{"compound": "NiZnAl2", "space_group": "Fm-3m, cubic", "method": "r²SCAN", "volume [Å³/atom]": 13.1}
{"compound": "PbZnO2", "space_group": "Pbca", "method": "HSE06", "theoretical least direct gap [eV]": 3.22, "density [g/cm³]": 8.08, "energy above competing phases [meV/atom]": 114}
{"compound": "VS", "space_group": "Cmcm, orthorhombic", "method": "Boltzmann equation in r²SCAN+rVV10", "share of the lattice thermal conductivity that is tunnelling between modes at 300 K by the Boltzmann equation in r2SCAN [%]": 1.79, "mean width of the phonons, as a share of their frequency, at 300 K by the Boltzmann equation in r2SCAN [%]": 0.97}
{"compound": "Pb3Cd2O8", "space_group": "P63mc", "method": "r²SCAN", "energy of formation [eV/atom]": -1.05}
{"compound": "Be3TeSe2", "space_group": "Cmc21, orthorhombic", "method": "r²SCAN", "electronic permittivity by r2SCAN": 6.09}
{"compound": "RhPdBe2", "space_group": "Fm-3m, cubic", "system": "wavelength: 633, thickness: 10", "method": "GGA-PBEsol", "mean absorption of a small sphere in water from 400 to 700 nm [μm² per μm³]": 16.3, "mean absorption of a small sphere in water from 700 to 1350 nm [μm² per μm³]": 6.6, "mean ε2 of the transitions between bands from 800 to 2500 nm": 14.3}
{"compound": "Co5Pt", "space_group": "Cmmm, orthorhombic", "method": "r²SCAN", "bulk modulus [GPa]": 209}
{"compound": "TeO2", "space_group": "Fm-3m", "method": "HSE06", "theoretical band gap [eV]": 1.61, "measured": "TeO2 (P41212): optical gap = 3.5 eV"}
{"compound": "hexagonal InGaO3", "system": "gap: HSE06, wavelength: 589, thickness: 500", "method": "an independent-particle absorption spectrum (r²SCAN, shifted to HSE06's gap)", "theoretical height of the onset of absorption above the band gap [eV]": 0.26, "refractive index at 589 nm": 1.98, "birefringence at 589 nm": 0.013}
{"compound": "AgCuMgGeTe4", "space_group": "I-4, tetragonal", "method": "r²SCAN+rVV10", "density [g/cm³]": 5.46, "energy above competing phases [meV/atom]": 25, "cohesive energy [eV/atom]": 3.20}
{"compound": "TaFe2Ru9Ga2Al4", "space_group": "P-1, triclinic", "method": "r²SCAN", "net moment [μB/atom]": 0.00}
{"compound": "orthorhombic Sc2Mo3O12", "method": "r²SCAN", "theoretical band gap [eV]": 4.05}
{"compound": "Mg2Ti3Rh2AuIn3(001) slab", "space_group": "I-4m2, tetragonal", "method": "r²SCAN", "work function [eV]": 3.61}
{"compound": "V2Mo3O14", "space_group": "P1", "method": "r²SCAN+U", "bulk modulus [GPa]": 48}
{"compound": "SrSnSb2", "space_group": "I-42d", "method": "r²SCAN", "net moment [μB/atom]": 0.00}
{"compound": "defect chalcopyrite ZnIn2Te4", "method": "r²SCAN+rVV10", "energy of formation [eV/atom]": -0.47}
{"compound": "ScNi2B2C", "space_group": "I4/mmm, tetragonal", "method": "r²SCAN", "logarithmic mean energy of the phonons that couple in r2SCAN [meV]": 22.3, "London penetration depth without defects in r2SCAN [nm]": 65, "coherence length without defects in r2SCAN [nm]": 8, "spread of the superconducting gap over the Fermi surface in r2SCAN [%]": 66, "product of λ and the phonons' mean square energy in r2SCAN [meV²]": 1602, "depairing current density without defects [MA/cm²]": 287}
{"compound": "Zn2Al2SnAs4Se", "space_group": "I-4m2", "method": "r²SCAN", "energy of formation [eV/atom]": -0.45}
{"compound": "Tl3VO5", "space_group": "P4/nmm, tetragonal", "method": "r²SCAN+U", "volume [Å³/atom]": 17.6}
{"compound": "Hf5Ge3C", "space_group": "P63/mcm, hexagonal", "method": "r²SCAN", "volume [Å³/atom]": 17.0}
{"compound": "Pb4Zr3TiO12(001) slab", "space_group": "Cm, monoclinic", "method": "r²SCAN", "remark": "may be polar", "surface energy [J/m2]": 1.02}
{"compound": "Sr4GeSiB4O14", "space_group": "P1", "method": "HSE06", "theoretical least direct gap [eV]": 6.41}
{"compound": "MgAl2SiAs4", "space_group": "I-4, tetragonal", "method": "HSE06", "theoretical least direct gap [eV]": 1.85, "theoretical band gap with spin-orbit coupling [eV]": 1.71, "density [g/cm³]": 3.64, "energy above competing phases [meV/atom]": 35}
{"compound": "Ba8Hf7TiO24", "space_group": "Pm-3m, cubic", "method": "r²SCAN", "theoretical band gap [eV]": 3.27}